Within r²SCAN, Al₃CrO₆ in R3, No. 146 is found to have a density of 4.32 g/cm^3, a decomposition energy (negative if stable) of 20 meV atom⁻¹ and a cohesive energy E_c of 6.20 eV per atom.
Within HSE06, FeSbSe in P2₁/c, No. 14 is found to have a calculated E_g (direct) of 1.43 eV.
Within r²SCAN+U, BaCoSiO₄ in Cc, No. 9 (element: O) is found to have an avg. E_bind of interstitial O of -0.73 eV per atom, a relative volume change on filling with oxygen of -3.2 % and an incorporated O content x (atoms/f.u.) of 1.
MoTe₂ in P31m, No. 157 was studied in r²SCAN+D4, where its density equals 7.36 g/cm^3 and its decomposition energy (negative if stable) equals 88 meV atom⁻¹. Experimentally, MoTe2 (P63/mmc) has a density of 7.7 g/cm³.
Within PBE, ScTiAs in I4/mmm, No. 139 is found to have a magnetic moment per atom of 0.0 μB per atom.
Within r²SCAN, NaEuPO₄ in Ama2, No. 40 is found to have an E_form of -2.8 eV per atom.
Within r²SCAN+rVV10, RbPaSe₃ in Pm3̄m, No. 221 is found to have an E_form of -1.6 eV per atom.
orthorhombic perovskite CaVO₃ was studied in r²SCAN+U, where its maximum altermagnetic spin splitting equals 0.04 eV, its average altermagnetic spin splitting equals 0.006 eV and its energy by which the lowest altermagnetic ordering is favored over its best non-AM competitor equals 10.1 meV per magnetic atom.
MnTiO3 in R3c was studied in PBE, where its calculated E_g (direct) equals 1.09 eV.
NaLi₂VO₄ in Pc, No. 7 was studied in r²SCAN, where its density equals 2.68 g/cm^3 and its cohesive energy E_c equals 5.00 eV per atom.
TcO3F in P21/c was studied in HSE06, where its calculated energy band gap equals 3.9 eV.
Gd2OS2 in P21/c was studied in PBE, where its largest site-resolved magnetic moment equals 6.78 μ_B, its saturation magnetisation μ_0M_s equals 0.00 T and its energy gain of the FM state over the most stable alternative spin configuration equals -6 meV per magnetic atom.
Within HSE06, Cs₂RbBiCl₆ in Fm3̄m, No. 225 is found to have a calculated energy band gap of 4.9 eV.
Ba₂Bi₂MnO₆ in Imm2, No. 44 was studied in r²SCAN, where its magnetic moment per atom equals 0.0 μB per atom.
Within r²SCAN+rVV10, CaHgSi in P6₃/mmc, No. 194 is found to have an atomic volume of 23 Å^3/atom.
Within r²SCAN, RbAlTiO4 in Imm2 is found to have an E_form of -3.0 eV per atom.